Q: What does r²SCAN+rVV10 give for an N atom (in C10H30N5Ta; bonded to 2 C and Ta; one of 3 alike) of reacted Ta(NMe2)5 (split into C8H24N4Ta (on Hf and O) and C2H6N (on Hf)) on bare monoclinic HfO2(001) (coverage 0.95 per nm²) (remark: the surface is metastable, as it has a lower form; includes a rearrangement of the slab; other products may be lower)?
A: The bond length N-C is 1.45 Å, the bond length N-Ta is 1.99 Å and the height above the adsorbate-free surface's top heavy atom is 2.5 Å.

Q: What does rev-vdW-DF2//r²SCAN+rVV10 give for the reaction O-SiH2(NEt2)* + NH3 → O-SiH(NH2)(NEt2)* + H2 (co-reactant's ligand exchange; following O-H* + SiH2(NEt2)2 → O-SiH2(NEt2)* + HNEt2; the grafted Si is bonded to one O of the surface) on OH-terminated α-cristobalite SiO₂(101) with 4.9 OH nm⁻² as single silanols (A_cell = 1.63 nm²) (remark: not checked against measurements)?
A: The adsorption energy before reaction (negative if bound) is -0.66 eV, the reaction energy (from the separated reactants to the separated products) is -0.63 eV, the reaction energy (from the separated reactants to the adsorbed products, before desorption) is -0.70 eV and the desorption energy of the gaseous product is 0.08 eV.

Task: estimate the HSE06 hybrid DFT result for the Sr–W complex (Sr_Hf–W_Hf) in ordered Hf₀.₅Zr₀.₅O₂ (#7) (polar orthorhombic phase, Hf and Zr in alternate (001) planes, charge +1, spin 1/2, about C1 symmetry, nucleus: Zr with 7 O at 2.02 to 2.33 Å, 2.1 Å from the atom with the most spin) (remark: this charge is never the stable one; the isotropic part is numerically unsure by about 3 MHz; the isotropic part lacks core polarization).
Answer: isotropic ⁹¹Zr hyperfine coupling a 15.1 MHz

Q: What does r2SCAN meta-GGA give for an extra Sn atom in amorphous Zr2Al2O7 (charge +3, Fermi level at mid-gap, mean over cells' lowest sites) (remark: not checked against measurements; a learned potential made the glass)?
A: The solution energy (against bulk Sn) is 2.01 eV and the solution energy (against a free Sn atom) is -1.12 eV.

Task: estimate the DD-PBE0 on HSE06 geometries result for the C–Y complex (C_O–Y_Al) in sapphire (aluminum oxide) (Q = 0, S = 1, ~C1).
Answer: net spin on all the Al atoms 0.12 electrons, net spin on all the C atoms 1.49 electrons, net spin on all the O atoms 0.31 electrons and net spin on all the Y atoms 0.07 electrons

Q: What does PBE0-D3(BJ)/SMD//B3LYP-D4 give for the aqueous cleavage of the Si-Si bond of SiH(OSiH3)(SiH3)-SiH3 (a cluster model of silicon's native oxide) by HF with H3O⁺ (1 M pre-complexed etchant, +3 explicit H2O, direct reaction, no adduct formed) (remark: this method missed its lab check)?
A: The Gibbs energy of the reactant complex relative to the separated reactants (25 °C) is 29.2 kJ/mol, the Gibbs energy of the transition state relative to the separated reactants (Si-F forms, Si-Si breaks and 4 H transfers, 25 °C) is 129.8 kJ/mol and the Gibbs energy of the product complex relative to the separated reactants (25 °C) is -58.3 kJ/mol.

Q: What does HSE06 hybrid DFT give for Ca on Ga's site next to interstitial F in wurtzite GaN (P63mc) (charge -1, spin 1/2, about C1 symmetry, nucleus: F with 3 Ga at 2.00 to 2.19 Å, 1 Ca at 2.19 Å and 1 N at 2.25 Å, part of the defect, 2.25 Å from the atom with the most spin)?
A: The net spin on the atom (in its Voronoi cell) is 0.036 electrons, the net s spin on the atom (in its PAW sphere) is 0.001 electrons and the net p spin on the atom (in its PAW sphere) is 0.032 electrons.

Task: estimate the DD-PBE0 on HSE06 geometries result for the C–Y complex (C_O–Y_Zr) in monoclinic zirconium dioxide (defect charge 0, S = 1/2, O position (3 × Zr, d_avg = 2.09 Å), ~C1 point symmetry).
Answer: net spin on all the C atoms 0.69 electrons, net spin on all the O atoms 0.22 electrons, net spin on all the Y atoms 0.00 electrons and net spin on all the Zr atoms 0.08 electrons

Q: What does RPBE on rescaled rev-vdW-DF2 geometries give for a single Sc-for-Rh substitution in the uppermost atomic plane of Rh(110) (remark: the same calculation in rev-vdW-DF2 missed its lab check on pure metals)?
A: The substitution energy (Sc taken from solid Sc, Rh returned to solid Rh) is -2.70 eV.

Q: What does transition-state theory with Eckart tunneling on r²SCAN-D4//ωB97X-D3(BJ) give for the gas-phase ligand exchange In(CH3)3 + Si(CH3)3(N(CH3)2) → In(N(CH3)2)(CH3)2 + Si(CH3)4 (remark: not checked against measurements)?
A: The log10 of the rate constant in cm³ molecule⁻¹ s⁻¹ (100 °C, high-pressure limit) is -35.1, the log10 of the rate constant in cm³ molecule⁻¹ s⁻¹ (200 °C, high-pressure limit) is -31.5, the log10 of the rate constant in cm³ molecule⁻¹ s⁻¹ (300 °C, high-pressure limit) is -29.0 and the log10 of the rate constant in cm³ molecule⁻¹ s⁻¹ (400 °C, high-pressure limit) is -27.3.

Task: estimate the r²SCAN+rVV10 result for a loss peak (mostly the O-H stretch of OH bonded to Si) in the infrared difference spectrum (after less before, reacting groups only, field normal to the surface, 20 cm-1 line width) of the step O-H* + MoO2Cl2 → O-MoO2Cl* + HCl on Si(100)-(2×1) surface made up of H–Si–Si–OH dimers with all OH groups on one side of the row (1.2 nm² per periodic cell) (remark: not checked against measurements; the product may have lower forms).
Answer: infrared intensity lost (per cell, as that of one line of the same height) 19 km/mol

Q: What does HSE06 ΔSCF on r²SCAN+rVV10 geometries give for a surface Ge atom (bonded to 3 Ge, and to N of the adsorbate; 0.4 Å below the adsorbate-free surface's top heavy atom) beside intact adsorbed SiMe3(NHSiMe3) on clean (100) surface of germanium with p(2×2) ordering of buckled dimers (at a coverage of 0.78/nm²) (remark: its lab check passed, but had no case like this; a 3p hole stands in for the 3d one)?
A: The core-level Ge 3d5/2 binding energy (from the vacuum level of the adsorbate-free surface, calibrated to one measured line) is 34.32 eV and the core-level Ge 3d5/2 binding-energy shift (relative to the substrate's own line) is 0.50 eV.

Task: estimate the HISS result for a S monovacancy in cubic zinc sulphide (total spin moment of 0 μB in the 0 charge state and 1 μB in the -1 charge state) (remark: such barriers missed their lab check, and real ones can be far lower).
Answer: classical capture barrier from the configuration-coordinate curves (electron capture at charge 0) 0.07 eV

Task: estimate the HISS result for an O vacancy with added F near the interface of nitrided SiO2 on the polar faces of 4H-SiC (0.6 Å from interface 2 on the nitrided amorphous SiO₂ side, C face (000-1) of 4H-SiC) (remark: one site in one model; shallow levels aren't counted; its depth differs with its charge).
Answer: stable charge with the Fermi level at the VBM of 4H-SiC 1 e and stable charge with the Fermi level at the CBM of 4H-SiC -1 e

Task: estimate the DFT (PBEsol) result for wurtzite Al0.67Sc0.33N with Y on 16.7% of the cation sites ((0001) film at +1% biaxial strain, one quasi-random Al24Sc16Y8N48 cell, uniform polarization reversal through the layered hexagonal structure).
Answer: spontaneous polarization (half the charge switched along c) 76.2 μC/cm²

Task: estimate the RPBE on r²SCAN geometries result for Be migration by the vacancy mechanism in Mo2C (Pbcn) (on Mo's site, paired with a vacancy of Mo, axes a < c < b, rich limits set by the pure elements or spontaneous vacancies, ignoring other compounds) (remark: the same calculation in r2SCAN missed its lab check; diffusion in real samples may be far faster).
Answer: activation energy of diffusion with equilibrium vacancies (Mo-rich) 4.57 eV and activation energy of diffusion with equilibrium vacancies (C-rich) 4.29 eV

Q: What does HSE06//r²SCAN+rVV10 give for the 2×1 dimer-reconstructed (100) face of Si₀.₅Ge₀.₅, with one Cl bonded to each dimer atom, once it has adsorbed 6.5 × 10¹⁴ O cm⁻² (1.23 nm² slab cell) (remark: a rebuilt layer, which a real surface needn't reach; one random arrangement of the alloy; r2SCAN+rVV10 missed its lab check on level shifts)?
A: The shift of the vacuum level from the unmodified surface (against the potential deep in the slab) is -0.63 eV.

Task: estimate the RPBE ΔSCF on r²SCAN+rVV10 geometries result for a Ti atom (in Cl3Ti; bonded to 3 Cl, and to 3 Ir of the surface) of the adsorbed product of the step TiCl4 → TiCl3* + Cl* on uncovered (111) face of iridium (at a coverage of 0.98/nm²) (remark: its lab check passed, but had no case like this; its calibration, in a metal, may not carry over; the product may have lower forms; less sure for a transition metal in a compound).
Answer: core-level Ti 2p3/2 binding energy (from the Fermi level, calibrated to one measured line) 455.09 eV

Q: What does r²SCAN+rVV10//rev-vdW-DF2 give for the reaction HCOOH* → CHOH* + O* on Ru(10-15) precovered with 1.2 DMPD per nm² (1.69 nm² cell, dmpd: 2,4-dimethylpentadienyl) (remark: the same calculation in rev-vdW-DF2 missed its lab check on clean surfaces' barriers; any barrier to entering the layer is left out)?
A: The energy of the transition state relative to the gas-phase reactant is -0.56 eV.

Task: estimate the LAK on r²SCAN geometries result for an O atom (neighbours In at 2.02 Å (which has 5 O), In at 2.07 Å (5 O), In at 2.31 Å (5 O); 2.58 Å from the defect) at interstitial H (charge -1; as H on metal; nearest metals Zn at 1.6 Å, In at 2.3 Å, In at 2.6 Å, Zn at 3.7 Å and Ga at 3.7 Å) in amorphous multicomponent oxide with In, Ga and Zn cations in a mole ratio of 3:1:1 (remark: such values missed their lab check; a learned potential made the glass; usually not the lowest form at this charge; includes a lasting rearrangement of the glass).
Answer: quadrupole coupling C_Q of ¹⁷O 4.34 MHz and field-gradient asymmetry η 0.62